Computed values

Within DFT-r2SCAN, an O atom (bonded to 1 In and 2 Ga; 3.89 Å from the defect) at an O vacancy with one H 3.9 Å away (charge -1; as H on metal; the missing O was bonded to 2 Ga and 1 Zn; the metals nearest to the vacant site are Ga at 1.3 Å, Ga at 2.1 Å, In at 2.1 Å, Ga at 3.3 Å and Ga at 3.4 Å) in amorphous indium gallium zinc oxide with an atomic ratio of In:Ga:Zn = 1:2:1 (remark: not checked against measurements; a learned potential made the glass; metals trap two of the electrons, and in HSE06 such forms are almost never as stable as charge +1; without the cell's charged background, about 0.2 eV higher per unit of positive charge; with the core hole its sign may differ) is found to have an initial-state ΔBE(O 1s) vs. the O mean in the defect-free film of -0.41 eV and an initial-state O 1s core-level binding energy shift relative to the same atom in the defect-free structure of 0.04 eV. Within DFT-r2SCAN, an O atom (bonded to 3 In and 1 Ga; 3.00 Å from the defect) at an O vacancy holding one H (charge -1; as H on metal; the missing O was bonded to 1 Ga and 3 Zn; nearest metals Ga at 1.8 Å, Zn at 1.9 Å, Zn at 2.5 Å, Zn at 2.9 Å and Zn at 3.3 Å) in amorphous indium gallium zinc oxide with an atomic ratio of In:Ga:Zn = 2:1:3 (remark: not checked against measurements; a learned potential made the glass; it may ionize in a larger cell; metals trap two of the electrons, and in HSE06 such forms are almost never as stable as charge +1; without the cell's charged background, about 0.2 eV higher per unit of positive charge; with the core hole its sign may differ) is found to have an initial-state ΔBE(O 1s) vs. the O mean in the defect-free film of 0.17 eV and an initial-state O 1s core-level binding energy shift relative to the same atom in the defect-free structure of 0.03 eV. An O atom (bonded to 3 Ga and 1 Zn; 3.51 Å from the defect) at an O vacancy holding two H (charge 0; as two H on metals; the missing O was bonded to 2 Ga and 1 Zn; nearest metals Ga at 1.7 Å, Zn at 1.8 Å, Ga at 2.1 Å, Ga at 3.0 Å and Ga at 3.3 Å) in non-crystalline Ga-Zn oxide of metal composition Ga:Zn = 2:1 was studied in DFT-r2SCAN (remark: not checked against measurements; a learned potential made the glass; with the core hole its sign may differ), where its initial-state ΔBE(O 1s) vs. the O mean in the defect-free film equals 0.76 eV and its initial-state O 1s core-level binding energy shift relative to the same atom in the defect-free structure equals -0.44 eV. Within DFT-r2SCAN, an O atom (bonded to 1 In, 1 Ga and 1 Zn; 2.78 Å from the defect) at an O vacancy holding one H (charge -1; as H on metal; the missing O was bonded to 1 In and 2 Ga; nearest metals In at 1.8 Å, Ga at 1.8 Å, Ga at 2.4 Å, Ga at 3.2 Å and Ga at 3.3 Å) in amorphous indium gallium zinc oxide with an atomic ratio of In:Ga:Zn = 1:4:1 (remark: not checked against measurements; a learned potential made the glass; metals trap two of the electrons, and in HSE06 such forms are almost never as stable as charge +1; without the cell's charged background, about 0.2 eV higher per unit of positive charge; with the core hole its sign may differ) is found to have an initial-state ΔBE(O 1s) vs. the O mean in the defect-free film of -0.51 eV and an initial-state O 1s core-level binding energy shift relative to the same atom in the defect-free structure of 0.03 eV. An O atom (bonded to 3 Ga; 1.57 Å from the defect) at interstitial H (charge +1; as a hydroxyl; nearest metals Ga at 2.4 Å, Ga at 2.5 Å, Ga at 2.6 Å, In at 2.8 Å and Ga at 2.8 Å) in non-crystalline In-Ga oxide of metal composition In:Ga = 1:5 was studied in DFT-r2SCAN (remark: not checked against measurements; a learned potential made the glass; without the cell's charged background, about 0.2 eV higher per unit of positive charge; with the core hole its sign may differ), where its initial-state ΔBE(O 1s) vs. the O mean in the defect-free film equals 0.91 eV and its initial-state O 1s core-level binding energy shift relative to the same atom in the defect-free structure equals 0.63 eV. Within DFT-r2SCAN, an O atom (bonded to 1 In and 3 Zn; 3.88 Å from the defect) at interstitial H (charge -1; as H on metal; nearest metals Ga at 1.8 Å, In at 1.9 Å, Ga at 2.6 Å, In at 2.8 Å and Zn at 3.5 Å) in a-InGaZnO4 obtained at a quenching rate of 3 K ps⁻¹ (remark: not checked against measurements; a learned potential made the glass; usually not the lowest form at this charge; includes a lasting rearrangement of the glass; without the cell's charged background, about 0.2 eV higher per unit of positive charge; with the core hole its sign may differ) is found to have an initial-state ΔBE(O 1s) vs. the O mean in the defect-free film of -0.10 eV and an initial-state O 1s core-level binding energy shift relative to the same atom in the defect-free structure of -0.03 eV. An O atom (bonded to 4 Zn; 2.88 Å from the defect) at an O vacancy (charge +2; the missing O was bonded to 1 Ga and 3 Zn; nearest metals Zn at 2.0 Å, Zn at 2.5 Å, Zn at 2.8 Å, Zn at 2.8 Å and Ga at 3.0 Å) in amorphous indium gallium zinc oxide with an atomic ratio of In:Ga:Zn = 1:3:6 was studied in DFT-r2SCAN (remark: not checked against measurements; a learned potential made the glass; includes a lasting rearrangement of the glass; without the cell's charged background, about 0.2 eV higher per unit of positive charge; with the core hole its sign may differ), where its initial-state ΔBE(O 1s) vs. the O mean in the defect-free film equals 0.02 eV and its initial-state O 1s core-level binding energy shift relative to the same atom in the defect-free structure equals 0.19 eV. Within DFT-r2SCAN, an O atom (bonded to 1 In and 2 Ga; 3.23 Å from the defect) at an O vacancy (charge +2; the missing O was bonded to 2 In and 1 Ga; nearest metals In at 2.2 Å, Ga at 2.8 Å, In at 3.0 Å, Zn at 3.2 Å and Ga at 3.3 Å) in amorphous indium gallium zinc oxide with an atomic ratio of In:Ga:Zn = 1:3:2 (remark: not checked against measurements; a learned potential made the glass; without the cell's charged background, about 0.2 eV higher per unit of positive charge; with the core hole its sign may differ) is found to have an initial-state ΔBE(O 1s) vs. the O mean in the defect-free film of -0.09 eV and an initial-state O 1s core-level binding energy shift relative to the same atom in the defect-free structure of -0.13 eV.